Simulation summary

diamond (carbon), Sb(C) defect, 1 in 54 / r²SCAN (remark: doubtful: it includes the strain energy of another functional's geometry) / substitution energy E_sub 16.50 eV
ordered Cd0.2Zn0.8Se (R3m), (11-20) slab, 4.0 Å film / LDA / E_vac − E_CBM 3.58 eV
HfSn3S2Se6 (P3m1), P substituting for Se (site 3 of 6), 1 in 18 / PBE+D3(BJ) / cell parameter a 3.768 Å / c-axis lattice parameter 23.53 Å / average nearest-neighbor distance at the 3-coordinate dopant site 2.568 Å / lattice volume change on a per-atom basis -1.852 %
PtPdGe2 (Pmc2_1), (010) slab, 12.3 Å film / BLYP (remark: doubtful: it includes the strain energy of another functional's geometry) / surface energy γ 0.95 J m⁻²
SnO2 (Pbca), (010) surface, 4.8 Å film / HSE03 / theoretical minimum vertical band gap 3.733 eV; vs expt.: SnO2 (P42/mnm): band gap = 3.5 eV (n-type electrode)
CoPdNi (P3m1), (11-20) slab, 7.8 Å film / r²SCAN / net spin moment 1.03 μ_B/atom
scandium diboride, (11-20) thin film, about 8 Å thick, with Zr for the outermost Sc / PBEsol / density of states within about 0.2 eV of the Fermi energy 0.460 states/eV per atom
Hf2Ti2NbN5 (Imm2), (010) surface, 4.4 Å film / r²SCAN / density of states within about 0.2 eV of the Fermi energy 0.523 states/eV per atom
ordered KCl0.6Br0.4 (C2/m), neutral K(i) defect, 30-atom cell, from the pure elements / PBE+D3(BJ) (remark: doubtful: it includes the strain energy of another functional's geometry) / defect formation enthalpy ΔH_f 1.99 eV
HfTi2N3 (P-3m1), (10-10) slab, 7.9 Å film / LDA (remark: doubtful: it includes the strain energy of another functional's geometry) / surface energy γ 3.34 J m⁻²
PtSeTe (P3m1), 2D form, 3 layers / PBEsol / density of states within about 0.2 eV of the Fermi energy 0.311 states/eV per atom
ordered BiSbSe1.5Te1.5 (C2/m) / HSE06@PBE (remark: doubtful: the step to a band edge, which was taken from another method's bands, may not hold here) / theoretical VBM–CBM gap 0.00 eV
Y2AgAuTi4O12 (Pm) / MACE-MPA-0 (machine-learned potential) / isotropic shear modulus μ (Hill approximation) 30.93 GPa / Young's modulus E in the Hill approximation 85.82 GPa / max. Γ phonon freq. (computed cell) 727.9 cm-1 / mixing energy relative to YAuTi2O6 and YAgTi2O6 in the Pmn21 structure 2.296 meV per atom / Poisson's ratio ν_H in the Hill approximation 0.387 / v_L (polycrystal) 5.337 km s⁻¹
LiFeAs (P4/nmm), (100) surface, 5.7 Å film / r²SCAN / density of states within about 0.2 eV of the Fermi energy 0.571 states/eV per atom / spin polarization near the Fermi level -12.74 % / largest local magnetic moment (spin contribution) 2.608 Bohr magnetons
orthorhombic nickel monogermanide, (100) slab, 8.1 Å film / LDA / density of states within about 0.2 eV of the Fermi energy 0.564 states/eV per atom
SnSi2O6 (C2) / PBEsol / cell parameter a 9.198 Å / lattice parameter b 4.871 Å / c-axis lattice parameter 5.687 Å
ordered GaSe0.5S0.5 (C2/m), 2D form, 2 layers / PBE+D3(BJ) / mean NN distance 2.392 Å / out-of-plane distance between the outermost atoms 12.85 Å / mean layer spacing 7.917 Å
Hf4S4TeSe3 (Cm) / PBE+D3(BJ) / mean separation ⟨d⟩ between selenium and its 3 closest neighbors 2.674 Å / mean separation ⟨d⟩ between tellurium and its 3 closest neighbors 2.868 Å
GeSi2 (Cm), neutral v(Si) defect (site 8 of 8), 36-atom cell, Ge-rich / r²SCAN (remark: doubtful: it includes the strain energy of another functional's geometry) / defect formation enthalpy ΔH_f 3.23 eV
ordered Mg0.5Cd0.5ClBr (Cm), 2D form, 2 layers / RPBE+D3 (remark: doubtful) / ionisation energy 7.17 eV
ordered Zn0.5Cd0.5S (P-4m2) / Stillinger-Weber (force field) / K_0 74 GPa
Li4PCl (R-3m), (11-20) surface, 4.2 Å film / PBEsol / surface energy γ 0.41 J m⁻²
ordered NaCl0.75Br0.25 (Immm), under -0.75% of biaxial strain in the (100) plane / PBE / cell parameter a 5.738 Å / lattice parameter b 5.802 Å / c-axis lattice parameter 11.45 Å
ordered Ge0.5Si0.5O2 (Pc), (010) slab, 7.1 Å film / PBE / mean NN distance 1.635 Å / film thickness measured between the outermost atomic centers 6.510 Å / separation of the closest pair of atoms 1.626 Å